{"compound": "(101)-oriented alpha-cristobalite SiO2 with 4.9 surface NH2 sites per nm²", "system": "band of the scissor of NH2 bonded to Hf and Si (mixed with the scissor of NH2 bonded to Si; 2 modes per cell) at the reacting site after the step N-H* + HfCl4 → N-HfCl3* + HCl, in-plane cell area of 1.6 nm²", "method": "r2SCAN+rVV10", "remark": "such values missed their lab check in r2SCAN+rVV10; one of several forms of this termination; the product may have lower forms", "minimum harmonic wavenumber among the band's modes [cm⁻¹]": 1564, "max. harmonic freq. in the band [cm⁻¹]": 1568}